| Crystal | Space group | Case | Method | Energy relative to the P3 order [meV/atom] |
|---|---|---|---|---|
| GeSi$_{3}$O$_{8}$ | P321 | - | DFT (PBEsol) | 0.058 |
| TiZrSi$_{2}$O$_{8}$ | P321 | P321 chemical order, 0% hetero-pairs | r2SCAN meta-GGA | 5.220 |